Formula, Space group, Theory, Formation energy [eV/atom]
tetragonal Ti-Nb-Bi compound Ti2NbBi, No. 123, r2SCAN meta-GGA, -0.17
tetragonal radium bismuth oxide (Ra2BiO4), No. 139, r2SCAN meta-GGA, -2.14
rhombohedral La2TeI2, No. 166, r2SCAN meta-GGA, -1.75
monoclinic gallium aluminum phosphide (GaAl3P4), No. 4, r²SCANh, -0.71